Compound	Space group	Case	Theory	Remark	Result
Ba4Bi2S	C2/m	(010) surface, 9.6 Å film	HSE06	-	electron affinity 1.88 eV
Sr2SiO4 (strontium orthosilicate)	Fddd	(010) slab, 7.6 Å slab	r2SCAN+D3(BJ)-ATM	-	ionization potential 5.12 eV
NaCl-type cerium nitride	-	P replacing N, doped with 12.5% phosphorus	PBEsol	-	density of states within about 0.4 eV of the Fermi level 1.882 states/eV per atom
Ta2As3P	C2/m	Pb replacing As (8-fold site), sublattice concentration 1/18	SCAN+rVV10	-	density of states within about 0.4 eV of the Fermi level 0.204 states/eV per atom
Ti2InS	R3m	-	HSE06	-	density of states within about 0.4 eV of the Fermi level 0.529 states/eV per atom
ZnGa3Al12	P4/mmm	In substituting for Al (site 3 of 5), 1 in 24	PET-MAD-S 1.6 (machine-learned potential)	-	substitution energy 0.59 eV
RhCo3Pt	-	(11-20)-oriented film, thickness t ≈ 8 Å	PBEsol	-	density of states within about 0.2 eV of the Fermi level 1.270 states/eV per atom; spin polarisation near the Fermi level -32.40 %; largest spin moment on one atom 1.979 μB
half-Heusler TiPtGe	-	Fe replacing Ti, sublattice concentration 1/8	vdW-DF2	-	net spin moment of the cell 4 μB; largest spin moment on one atom 3.156 μB
Ta4Mo4Si4BC11	P3m1	-	rSCAN	-	density of states within about 0.4 eV of the Fermi level 0.417 states/eV per atom
Pt2Se3Te	P2/m	neutral Te vacancy defect, 24-atom cell, μ_i = μ_i(pure element)	PET-OMat-S (machine-learned potential)	doubtful: it includes the strain energy of another functional's geometry	formation energy 1.60 eV
Rb2P3	Fmmm	neutral interstitial H, 30-atom host supercell	PBEsol	-	calculated gap between filled and empty levels 0.040 eV
Zn2In2O5	R3m	(11-20) slab, 5.2 Å slab	PBEsol+D3	-	calculated smallest direct gap 0.855 eV
TaRuSi	P21/m	(010) surface, 5.6 Å film	r2SCAN	-	surface energy 2.93 J/m2
ScTi5Co6	Immm	(001) surface, 18.9 Å film	PET-OMat-S (machine-learned potential)	-	surface energy 1.92 J/m2
Hg4Pd5	I4/mmm	-	PBEsol	-	density of states within about 0.4 eV of the Fermi level 0.463 states/eV per atom
CrFeSb4	P2/m	(110) slab, 11.1 Å slab	r2SCAN+rVV10	-	calculated band gap 0.00 eV
GeSi3	P3m1	Sn replacing Si (site 3 of 6), sublattice concentration 1/24	MS0	-	calculated widest gap near the Fermi level 0.868 eV; calculated gap between filled and empty levels 0.868 eV
TaMoRh8	Cmmm	-	PBEsol	-	density of states within about 0.4 eV of the Fermi level 1.126 states/eV per atom; shear modulus (Hill average) 145.1 GPa; Young's modulus (Hill average) 371.5 GPa; highest zone-centre vibration of the computed cell 244.3 cm⁻¹; energy of mixing from MoRh4 and TaRh4 in the I4/mmm structure -11.30 meV/atom; Poisson's ratio (Hill average) 0.280
Rb4AuI2Cl	P2/m	S substituting for Cl, 1 in 4	SevenNet-l3i5+D3(BJ) (machine-learned potential)	-	substitution energy 2.56 eV
WMoSeTe3	Pmn21	two-dimensional crystal, 1-layer slab	MVS	doubtful	ionization potential 5.38 eV
TaPt2S2Se4	Cm	neutral Pt vacancy (next to 1 S and 5 Se), 27-atom cell	rVV10	-	density of states within about 0.4 eV of the Fermi level 0.333 states/eV per atom
NaCuAgPS4	I-4	-	PBEsol	-	electron effective mass 0.24 m_e
PtNi3Al6	P3m1	-	HSE06	doubtful: it includes the strain energy of another functional's geometry	formation energy -0.79 eV/atom
Ta3NbC2N2	P3m1	neutral C-on-N antisite (next to 4 Ta), 32-atom cell, μ_i = μ_i(pure element)	PBEsol	-	formation energy 1.85 eV
RuNiCuAl3	P3m1	neutral Ni-on-Ru antisite, 36-atom host supercell	r2SCAN	-	density of states within about 0.4 eV of the Fermi level 0.395 states/eV per atom
HfTi2Pt4Sb4	I-42m	Ta replacing Ti, sublattice concentration 1/8	r2SCAN	-	calculated gap between filled and empty levels 0.000 eV
SnHgS2	P-1	(110) slab, 9.2 Å slab	LDA	-	work function 5.05 eV
MgSc5Ir4	P4/mmm	-	HISS	-	density of states within about 0.2 eV of the Fermi level 0.233 states/eV per atom
Ga2TeSe	Pnma	two-dimensional crystal, 2L	r2SCAN+D3(BJ)	-	ionization potential 5.36 eV
YFe2GeP	I4mm	(100) slab, 3.9 Å slab	HSE06	-	density of states within about 0.2 eV of the Fermi level 0.294 states/eV per atom; spin polarisation near the Fermi level -43.30 %; largest spin moment on one atom 2.693 μB
CuAu-type NiPt	-	W replacing Ni, sublattice concentration 1/16	r2SCAN	-	lattice constant a 2.709 Å; lattice constant c 3.612 Å; mean distance from the doped site to its 12 nearest neighbours 2.663 Å; change in volume per atom 1.064 %
Ti2Pd2Sn	R-3m	(0001) slab, 4.7 Å slab	r2SCAN+D3(BJ)-ATM	-	surface energy 1.96 J/m2